At the HSE06+D3 level, thiophosphoryl fluoride (PSF3) [Pmn2_1] (at 1.5 GPa) (remark: doubtful: two programs disagree under rVV10) shows a change in volume of -13.27 %. According to r²SCAN, Mg2HgZn2O5 [R3m] (at 6 GPa) has a change in volume of -4.284 %. According to r²SCAN, ZrIn2Ga [I4/mmm] (at 0.5 GPa) has a change in volume of -0.531 %. According to r²SCAN, wurtzite boron arsenide [P6_3mc] (at 16 GPa) has a change in volume of -8.882 %. According to rev-vdW-DF2, Te2As2S [R-3m] (at 1 GPa) has a change in volume of -2.564 %. According to r²SCAN, 2H-CuAlO2 [P63/mmc] (at 8 GPa) has a change in volume of -3.957 %. According to r²SCAN, Zr2As [I4/mmm] (at 8 GPa) has a change in volume of -5.397 %. According to r²SCAN, CrNi2Ag [P4/mmm] (at 5 GPa) has a change in volume of -2.467 %.